Computed values

* gas-phase reaction TaF5 + CH3OH → Ta(CH3O)F4 + HF: transition-state theory with Eckart tunneling on ωB97M-V//ωB97X-D3(BJ) (remark: this method missed its lab check on rates; overstated, as the saddle lies below the reactants) log10 of the reaction probability per collision (100 °C, high-pressure limit) -3.4, log10 of the reaction probability per collision (200 °C, high-pressure limit) -3.7, log10 of the reaction probability per collision (300 °C, high-pressure limit) -3.8, log10 of the reaction probability per collision (400 °C, high-pressure limit) -3.9
* clean Mo(110) surface, reaction MoCl5 → MoCl4* + Cl* at a full inhibitor layer of bis(dimethylamino)dimethylsilane (bound by SiMe2(NMe2)2 → SiC6H17N2* + ½ H2; 2.0 per nm²), surface cell area 1.54 nm², p = 10 Pa: transition-state theory on rev-vdW-DF2//r2SCAN+rVV10 (remark: not checked against measurements; from a constrained structure, not a true saddle; the inhibitors move aside, over an unknown barrier; with estimated vibrations) log10 of the reaction probability per collision (400 °C) 0.0
* gas-phase ligand exchange Pt(CH3)3Cp + AlH3 → PtH(CH3)2Cp + AlH2(CH3): transition-state theory with Eckart tunneling on ωB97M-V//ωB97X-D3(BJ) (remark: not checked against measurements) log10 of the reaction probability per collision (100 °C, high-pressure limit) -11.5, log10 of the reaction probability per collision (200 °C, high-pressure limit) -10.2, log10 of the reaction probability per collision (300 °C, high-pressure limit) -9.4, log10 of the reaction probability per collision (400 °C, high-pressure limit) -8.8
* ligand-exchange pathway from In(CH3)3 + SiH(CH3)3 to InH(CH3)2 + Si(CH3)4 in the gas phase: transition-state theory with Eckart tunneling on ωB97M-V//ωB97X-D3(BJ) (remark: not checked against measurements) log10 of the reaction probability per collision (100 °C, high-pressure limit) -25.1, log10 of the reaction probability per collision (200 °C, high-pressure limit) -21.1, log10 of the reaction probability per collision (300 °C, high-pressure limit) -18.5, log10 of the reaction probability per collision (400 °C, high-pressure limit) -16.7
* the gas-phase protolysis RhCl(CO)2 + N2H4 → Rh(NH2NH)(CO)2 + HCl: transition-state theory with Eckart tunneling on ωB97M-V//ωB97X-D3(BJ) (remark: this method missed its lab check on rates; overstated, as the saddle lies below the reactants; the pair may be trapped as a complex) log10 of the reaction probability per collision (100 °C, high-pressure limit) -0.9, log10 of the reaction probability per collision (200 °C, high-pressure limit) -1.3, log10 of the reaction probability per collision (300 °C, high-pressure limit) -2.0, log10 of the reaction probability per collision (400 °C, high-pressure limit) -2.6
* TiN(111) covered by a complete O layer continuing the N sublattice, with H on one third of the O atoms, reaction O-H* + AlMe2(OiPr) → O-AlMe(OiPr)* + CH4 (AlMe2(OiPr) = isopropoxodimethylaluminium), surface cell area 0.93 nm², p = 10 Pa: transition-state theory on r2SCAN+rVV10 (remark: this method missed its lab check on sticking probabilities) log10 of the reaction probability per collision (250 °C) 0.0
* gas-phase reaction Hf(MeCp)2(CH3)2 + HOSiH2OSiH2OH → Hf(OSiH2OSiH2OH)(MeCp)(CH3)2 + MeCpH, second reactant: a molecular model of a pair of neighbouring silanols; surface modeled: silica; MeCpH: 1-methylcyclopentadiene: transition-state theory with Eckart tunneling on ωB97M-V//ωB97X-D3(BJ) (remark: not checked against measurements; a proton relay through the neighboring OH wasn't searched, and can be far lower; another of the model's groups binds in the highest saddle, which may lie too low; part of the path wasn't followed, so the barrier may be higher) log10 of the reaction probability per collision (100 °C, high-pressure limit) -14.6, log10 of the reaction probability per collision (200 °C, high-pressure limit) -13.3, log10 of the reaction probability per collision (300 °C, high-pressure limit) -12.3, log10 of the reaction probability per collision (400 °C, high-pressure limit) -11.7
* gas-phase protolysis Ru(CH3)Cp(CO)2 + CH3OH → Ru(CH3O)Cp(CO)2 + CH4: transition-state theory with Eckart tunneling on ωB97M-V//ωB97X-D3(BJ) (remark: this method missed its lab check on rates) log10 of the reaction probability per collision (100 °C, high-pressure limit) -34.2, log10 of the reaction probability per collision (200 °C, high-pressure limit) -28.1, log10 of the reaction probability per collision (300 °C, high-pressure limit) -24.1, log10 of the reaction probability per collision (400 °C, high-pressure limit) -21.2
* amorphous SiO2 with 4.1 OH per nm², reaction O-H* + ZrCp(NMe2)3 → O-Zr(C5H5)(NMe2)2* + HNMe2 (with further changes of bonds; ZrCp(NMe2)3 = (cyclopentadienyl)tris(dimethylamido)zirconium), 1.45 nm² cell, gas at 10 Pa: transition-state theory on ωB97M-V//r2SCAN+rVV10 (remark: r2SCAN+rVV10 missed its lab check on sticking probabilities; an upper limit; no saddle was found; one patch of a glass that a learned potential made; the slab has a lower form) log10 of the reaction probability per collision (250 °C) 0.0
* the gas-phase ligand exchange VOCl3 + Al(CH3)3 → VO(CH3)Cl2 + Al(CH3)2Cl: transition-state theory with Eckart tunneling on ωB97M-V//ωB97X-D3(BJ) (remark: not checked against measurements; overstated, as the saddle lies below the reactants) log10 of the reaction probability per collision (100 °C, high-pressure limit) -2.7, log10 of the reaction probability per collision (200 °C, high-pressure limit) -3.4, log10 of the reaction probability per collision (300 °C, high-pressure limit) -3.9, log10 of the reaction probability per collision (400 °C, high-pressure limit) -4.2
* gas-phase reaction Hf(CH3)2Cp2 + HOSiH2OSiH2OH → Hf(OSiH2OSiH2OH)(CH3)Cp2 + CH4, path: proton relay through the neighboring OH; second reactant: a molecular model of a pair of neighbouring silanols; surface modeled: silica: transition-state theory with Eckart tunneling on ωB97M-V//ωB97X-D3(BJ) (remark: not checked against measurements; the direct proton transfer may be lower) log10 of the reaction probability per collision (100 °C, high-pressure limit) -9.2, log10 of the reaction probability per collision (200 °C, high-pressure limit) -9.0, log10 of the reaction probability per collision (300 °C, high-pressure limit) -8.9, log10 of the reaction probability per collision (400 °C, high-pressure limit) -8.8
* clean W(110) surface, reaction Si2Cl6 → Si(SiCl3)Cl2* + Cl* at a full inhibitor layer of aniline (bound by aniline → C6H6N* + ½ H2; 2.0 per nm²), less one molecule per cell,, surface cell area 1.48 nm², p = 10 Pa: transition-state theory on optB88-vdW//r2SCAN+rVV10 (remark: not checked against measurements; an upper limit; with estimated vibrations) log10 of the reaction probability per collision (400 °C) 0.0
* homogeneous gas-phase silylation step HfCl4 + SiH2Cl2 → Hf(SiHCl2)Cl3 + HCl: transition-state theory with Eckart tunneling on ωB97M-V//ωB97X-D3(BJ) (remark: not checked against measurements) log10 of the reaction probability per collision (100 °C, high-pressure limit) -32.3, log10 of the reaction probability per collision (200 °C, high-pressure limit) -26.5, log10 of the reaction probability per collision (300 °C, high-pressure limit) -22.7, log10 of the reaction probability per collision (400 °C, high-pressure limit) -20.0
* amorphous Al2O3 with 7.2 OH/nm², reaction [C6H6N]* + MoCl5 → Cl* + [C6H6N]MoCl4 at a full inhibitor layer of aniline (bound by aniline + OH* → C6H6N* + H2O; 4.5 per nm²), surface cell area 1.11 nm², p = 10 Pa: transition-state theory on HSE06-D3(BJ)//r2SCAN+rVV10 (remark: not checked against measurements; a higher saddle may lie on the way; from a constrained structure, not a true saddle; one patch of a glass that a learned potential made; the constraint may raise the top; the slab has a lower form; with estimated vibrations) log10 of the reaction probability per collision (400 °C) -20.0
* gas-phase reaction HCl + Si(OH)(OSiH3)3 → H2O + SiCl(OSiH3)3, second reactant: a molecular model of a lone silanol; surface modeled: silica: transition-state theory with Eckart tunneling on ωB97M-V//ωB97X-D3(BJ) (remark: not checked against measurements) log10 of the reaction probability per collision (100 °C, high-pressure limit) -17.3, log10 of the reaction probability per collision (200 °C, high-pressure limit) -14.8, log10 of the reaction probability per collision (300 °C, high-pressure limit) -13.1, log10 of the reaction probability per collision (400 °C, high-pressure limit) -11.9
* the gas-phase abstraction SiH2(CH3)2 + OH → SiH2(CH2)(CH3) + H2O: transition-state theory with Eckart tunneling on ωB97M-V//ωB97X-D3(BJ) log10 of the reaction probability per collision (100 °C, high-pressure limit) -3.6, log10 of the reaction probability per collision (200 °C, high-pressure limit) -3.5, log10 of the reaction probability per collision (300 °C, high-pressure limit) -3.4, log10 of the reaction probability per collision (400 °C, high-pressure limit) -3.3
* OH/NH-covered β-Si3N4(0001), with 6.0 OH nm⁻² and 6.0 NH nm⁻², reaction O-H* + MoCl5 → O-MoCl4* + HCl, surface cell area 1.50 nm², p = 10 Pa: transition-state theory on r2SCAN+rVV10 (remark: this method missed its lab check on sticking probabilities; a higher saddle may lie on the way; the slab has a lower form) log10 of the reaction probability per collision (250 °C) -4.8
* gas-phase reaction MoH2Cp2 + Si(NH2)4 → MoH2(NHSi(NH2)3)Cp + CpH, second reactant: a molecular model of an amino group; surface modeled: silicon nitride: transition-state theory with Eckart tunneling on ωB97M-V//ωB97X-D3(BJ) (remark: not checked against measurements; another of the model's groups binds in the highest saddle, which may lie too low) log10 of the reaction probability per collision (100 °C, high-pressure limit) -29.7, log10 of the reaction probability per collision (200 °C, high-pressure limit) -24.8, log10 of the reaction probability per collision (300 °C, high-pressure limit) -21.6, log10 of the reaction probability per collision (400 °C, high-pressure limit) -19.2
* homogeneous gas-phase silylation step WF6 + SiHCl3 → W(SiCl3)F5 + HF: transition-state theory with Eckart tunneling on ωB97M-V//ωB97X-D3(BJ) (remark: not checked against measurements) log10 of the reaction probability per collision (100 °C, high-pressure limit) -37.6, log10 of the reaction probability per collision (200 °C, high-pressure limit) -30.7, log10 of the reaction probability per collision (300 °C, high-pressure limit) -26.2, log10 of the reaction probability per collision (400 °C, high-pressure limit) -23.0
* gas-phase protolysis Ir(MeCp)(chd) + CH3OH → Ir(CH3O)(chd) + MeCpH, MeCpH: 1-methylcyclopentadiene, chd: 1,3-cyclohexadiene: transition-state theory with Eckart tunneling on ωB97M-V//ωB97X-D3(BJ) (remark: this method missed its lab check on rates) log10 of the reaction probability per collision (100 °C, high-pressure limit) -26.0, log10 of the reaction probability per collision (200 °C, high-pressure limit) -21.7, log10 of the reaction probability per collision (300 °C, high-pressure limit) -18.8, log10 of the reaction probability per collision (400 °C, high-pressure limit) -16.8
* gas-phase reaction RuO4 + Si(NH2)(OSiH3)3 → RuO3(OSi(OSiH3)3)(NH2), second reactant: a molecular model of an amino group on oxide; surface modeled: silicon oxynitride: transition-state theory with Eckart tunneling on ωB97M-V//ωB97X-D3(BJ) (ωB97X-V for some structures) (remark: not checked against measurements; one step's saddle wasn't found in DFT) log10 of the reaction probability per collision (100 °C, high-pressure limit) -17.9, log10 of the reaction probability per collision (200 °C, high-pressure limit) -15.6, log10 of the reaction probability per collision (300 °C, high-pressure limit) -14.1, log10 of the reaction probability per collision (400 °C, high-pressure limit) -13.0
* the gas-phase reaction Ru(C2H5)Cp(CO)2 + SiH(OSiH3)3 → Ru(Si(OSiH3)3)Cp(CO)2 + C2H6, second reactant: a molecular model of a hydride; surface modeled: silica: transition-state theory with Eckart tunneling on ωB97M-V//ωB97X-D3(BJ) (remark: not checked against measurements; part of the path wasn't followed, so the barrier may be higher; a far lower saddle may exist) log10 of the reaction probability per collision (100 °C, high-pressure limit) -22.4, log10 of the reaction probability per collision (200 °C, high-pressure limit) -19.0, log10 of the reaction probability per collision (300 °C, high-pressure limit) -16.8, log10 of the reaction probability per collision (400 °C, high-pressure limit) -15.2
* homogeneous gas-phase silylation step Al(C2H5)3 + Si2H6 → Al(C2H5)2(SiH3) + SiH3CH2CH3: transition-state theory with Eckart tunneling on ωB97M-V//ωB97X-D3(BJ) (remark: not checked against measurements) log10 of the reaction probability per collision (100 °C, high-pressure limit) -23.2, log10 of the reaction probability per collision (200 °C, high-pressure limit) -19.5, log10 of the reaction probability per collision (300 °C, high-pressure limit) -17.1, log10 of the reaction probability per collision (400 °C, high-pressure limit) -15.4
* ligand-exchange pathway from SiH2Cl2 + Zn(C2H5)2 to SiHCl2CH2CH3 + ZnH(C2H5) in the gas phase: transition-state theory with Eckart tunneling on ωB97M-V//ωB97X-D3(BJ) (remark: not checked against measurements) log10 of the reaction probability per collision (100 °C, high-pressure limit) -20.6, log10 of the reaction probability per collision (200 °C, high-pressure limit) -17.5, log10 of the reaction probability per collision (300 °C, high-pressure limit) -15.6, log10 of the reaction probability per collision (400 °C, high-pressure limit) -14.1
* ligand-exchange pathway from Ga(CH3)3 + TiCl4 to Ga(CH3)2Cl + Ti(CH3)Cl3 in the gas phase: transition-state theory with Eckart tunneling on ωB97M-V//ωB97X-D3(BJ) (remark: not checked against measurements; a lower saddle may exist) log10 of the reaction probability per collision (100 °C, high-pressure limit) -8.0, log10 of the reaction probability per collision (200 °C, high-pressure limit) -7.6, log10 of the reaction probability per collision (300 °C, high-pressure limit) -7.3, log10 of the reaction probability per collision (400 °C, high-pressure limit) -7.1
* gas-phase protolysis Si(CH3)3(N(CH3)2) + CH3OH → Si(CH3)3(OCH3) + HN(CH3)2: transition-state theory with Eckart tunneling on ωB97M-V//ωB97X-D3(BJ) (remark: this method missed its lab check on rates) log10 of the reaction probability per collision (100 °C, high-pressure limit) -16.2, log10 of the reaction probability per collision (200 °C, high-pressure limit) -14.0, log10 of the reaction probability per collision (300 °C, high-pressure limit) -12.6, log10 of the reaction probability per collision (400 °C, high-pressure limit) -11.5
* bare Si(100), with buckled dimers (p(2×2)), reaction PCl3 → PCl2* + Cl*, 1.18 nm² cell, gas at 10 Pa: transition-state theory on r2SCAN+rVV10 (remark: this method missed its lab check on sticking probabilities; an upper limit; no saddle was found) log10 of the reaction probability per collision (250 °C) 0.0
* gas-phase oxidative addition Ru(CH3)Cp(CO) + SiH2Cl2 → Ru(SiH2Cl)(CH3)CpCl(CO): transition-state theory with Eckart tunneling on ωB97M-V//ωB97X-D3(BJ) (remark: this method missed its lab check on rates; part of the path wasn't followed, so the barrier may be higher; overstated, as the saddle lies below the reactants; may be far slower at low pressure; the pair may be trapped as a complex) log10 of the reaction probability per collision (100 °C, high-pressure limit) -1.2, log10 of the reaction probability per collision (200 °C, high-pressure limit) -2.4, log10 of the reaction probability per collision (300 °C, high-pressure limit) -3.1, log10 of the reaction probability per collision (400 °C, high-pressure limit) -3.6
* the gas-phase addition MoO2Cl2 + SiH4 → MoH(O)(SiH3O)Cl2: transition-state theory with Eckart tunneling on ωB97M-V//ωB97X-D3(BJ) (remark: not checked against measurements; may be far slower at low pressure) log10 of the reaction probability per collision (100 °C, high-pressure limit) -16.7, log10 of the reaction probability per collision (200 °C, high-pressure limit) -14.0, log10 of the reaction probability per collision (300 °C, high-pressure limit) -12.3, log10 of the reaction probability per collision (400 °C, high-pressure limit) -11.1
* gas-phase reaction Hf(CH3O)(MeCp)2(CH3) + cyclo[NHSiH2NHSiH2] → Hf(cyclo[NSiH2NHSiH2])(CH3O)(MeCp)2 + CH4, second reactant: a molecular model of a silazane ring of two Si; surface modeled: silicon nitride: transition-state theory with Eckart tunneling on ωB97M-V//ωB97X-D3(BJ) (remark: not checked against measurements; a structure keeps a stray imaginary mode) log10 of the reaction probability per collision (100 °C, high-pressure limit) -15.7, log10 of the reaction probability per collision (200 °C, high-pressure limit) -14.0, log10 of the reaction probability per collision (300 °C, high-pressure limit) -12.8, log10 of the reaction probability per collision (400 °C, high-pressure limit) -11.9
* amorphous HfO2 with 6.7 OH/nm², reaction O-H* + Hf(OtBu)4 → O-Hf(OtBu)3* + tBuOH (Hf(OtBu)4 = tetrakis(tert-butoxo)hafnium) at a full inhibitor layer of bis(dimethylamino)dimethylsilane (bound by SiMe2(NMe2)2 + H* → SiC4H12N* + C2H7N; 1.7 per nm²), surface cell area 1.19 nm², p = 10 Pa: transition-state theory on rev-vdW-DF2//r2SCAN+rVV10 (remark: not checked against measurements; a higher saddle may lie on the way; a surface atom is drawn up, over an unknown barrier; an unconfirmed saddle; one patch of a glass that a learned potential made; with estimated vibrations) log10 of the reaction probability per collision (250 °C) -16.6
* the gas-phase silylation Ga(C2H5)3 + SiH4 → Ga(C2H5)2(SiH3) + C2H6: transition-state theory with Eckart tunneling on ωB97M-V//ωB97X-D3(BJ) (remark: not checked against measurements) log10 of the reaction probability per collision (100 °C, high-pressure limit) -22.7, log10 of the reaction probability per collision (200 °C, high-pressure limit) -18.9, log10 of the reaction probability per collision (300 °C, high-pressure limit) -16.2, log10 of the reaction probability per collision (400 °C, high-pressure limit) -14.4